DFT results

formula; space group; functional; crystallographic density D_x [g cm⁻³]; signed distance to the hull of all other phases (positive above) [meV atom⁻¹]; cohesive energy of the solid [eV per atom]; D(E_F) [per eV per atom]; experiment
NaPb6Sn; Fm-3m; r²SCAN+rVV10; 9.85; 24; 2.95; 0.46; -
hexagonal ReB2; P63/mmc; DFT (r2SCAN); 12.67; -92; 7.10; 0.20; density 12.68 g/cm³ (hexagonal, theoretical density from lattice)